Computed values

We ran PBE on Ga1 In1 N6 Sc4 [C2/m, #12] (-3% biaxial strain in the (001) plane) and found that its distance from nitrogen to the furthest atom in its first coordination sphere is 2.389 Å and its lattice strain Δd/d_0 of the (001) planes is 2.849 %.

We ran PBEsol on Ge5SiN8 [Pm] (+0.5% uniaxial strain along [010]) and found that its distance from nitrogen to the furthest atom in its first coordination sphere is 1.873 Å and its average transverse strain is -0.102 %.

When Li3FeN2 [Ibam] (-1.2% uniaxial strain along [010]) is calculated with PBEsol, the distance from nitrogen to the furthest atom in its first coordination sphere is 2.125 Å and the average transverse strain is 0.091 %.

We ran PBE on Hf1 N5 Ti2 Zr2 [C2/m, #12] (-1% biaxial strain in the (001) plane) and found that its distance from nitrogen to the furthest atom in its first coordination sphere is 2.309 Å and its lattice strain Δd/d_0 of the (001) planes is 0.659 %.

When AlNbN2Br2 [Pm] (+0.5% biaxial strain in the (100) plane) is calculated with PBE+D3(BJ), the distance from nitrogen to the furthest atom in its first coordination sphere is 1.993 Å and the lattice strain Δd/d_0 of the (100) planes is -0.199 %.

We ran r²SCAN+rVV10 on Al1 B1 N2 [Pmm2, #25] (at 1.5 GPa) and found that its distance from nitrogen to the furthest atom in its first coordination sphere is 1.554 Å and its relative volume change is -3.733 %.

We ran PBE on B3 Ga2 N3 P2 [Cm, #8] (at 5 GPa) and found that its distance from nitrogen to the furthest atom in its first coordination sphere is 1.821 Å and its relative volume change is -2.667 %.

When C1 Hf2 N2 V1 [Immm, #71] (-1.2% biaxial strain in the (001) plane) is calculated with PBE (remark: doubtful), the distance from nitrogen to the furthest atom in its first coordination sphere is 2.272 Å and the lattice strain Δd/d_0 of the (001) planes is 0.893 %.

We ran r2SCAN on B1 N2 Na3 [P21/c, #14] (+1.6% biaxial strain in the (100) plane) and found that its distance from nitrogen to the furthest atom in its first coordination sphere is 1.350 Å.

We ran r2SCAN on Al2 As1 N1 [Cm, #8] (-0.5% biaxial strain in the (010) plane) and found that its distance from nitrogen to the furthest atom in its first coordination sphere is 2.052 Å and its lattice strain Δd/d_0 of the (010) planes is 0.330 %.

When Al2 Ga1 In1 N4 [Pm, #6] (+2.4% biaxial strain in the (010) plane) is calculated with PBEsol, the distance from nitrogen to the furthest atom in its first coordination sphere is 2.186 Å and the lattice strain Δd/d_0 of the (010) planes is -1.454 %.

We ran PBEsol on Hf2 N8 Ti3 Zr3 [P2/m, #10] (-1.5% biaxial strain in the (001) plane) and found that its distance from nitrogen to the furthest atom in its first coordination sphere is 2.314 Å and its lattice strain Δd/d_0 of the (001) planes is 0.634 %.

When N1 Ti1 Zr1 [Cmmm, #65] (-1% uniaxial strain along [010]) is calculated with PBE, the distance from nitrogen to the furthest atom in its first coordination sphere is 2.240 Å and the average transverse strain is 0.240 %.

We ran PBE+D3(BJ) on Br1 Cl1 N2 Ti2 [Pmm2, #25] (-1.5% biaxial strain in the (001) plane) and found that its distance from nitrogen to the furthest atom in its first coordination sphere is 1.997 Å and its lattice strain Δd/d_0 of the (001) planes is 1.217 %.

We ran PBE on N3 Nb1 Ti2 [Immm, #71] (+2% biaxial strain in the (100) plane) and found that its distance from nitrogen to the furthest atom in its first coordination sphere is 2.214 Å and its lattice strain Δd/d_0 of the (100) planes is -1.280 %.

When HfTiN2 [Pmmn] is calculated with PBE, the distance from nitrogen to the furthest atom in its first coordination sphere is 2.270 Å.